First-principles data

Task: estimate the r²SCAN result for neutral hydrogen in an interstitial position (H$_{\mathrm{i}}$) in IrNi$_2$Sc$_4$ [R-3m, #166] (28-atom cell).
Answer: density of states within about 0.4 eV of the Fermi level 0.520 states/eV per atom

Q: What does HSE give for a neutral aluminum-on-palladium antisite defect (Al$_{\mathrm{Pd}}$) in AlHfNiPd [P-6m2, #187] (32-atom cell)?
A: The density of states within about 0.4 eV of the Fermi level is 0.344 states/eV per atom.